r²SCAN gives Si3Ge:As (P-4m2, 4.17% of Si sites, [As] = 1.5×10²¹ cm⁻³) (ordered alloy, periodic array of neutral dopants, site beside 2 Si and 2 Ge, at the undoped r2SCAN lattice, site symmetry mm2, no spin-orbit coupling) (remark: the same calculation in HSE06 missed its lab check; another form is close in energy, and other methods may prefer it) a theoretical band gap change of the undoped host at the same electron concentration in a jellium background of -0.006 eV.

r²SCAN on r²SCAN+rVV10 geometries gives a Cl atom (bonded to B) of intact adsorbed BCl3 on pristine NiAl(110) (adsorption density 1.08 nm⁻²) an atoms-in-molecules (AIM) charge on Cl in the ground state of -0.73 e, a final-state Bader charge of Cl, including the core-hole charge of -0.05 e and a number of electrons gained by the adsorbate on core-hole formation from Bader analysis, which overestimates the charge transfer of 0.53.